DFT results

We ran rev-vdW-DF2 on WMoS4 (Pmma) and found that its volume is 18 Å³ per atom.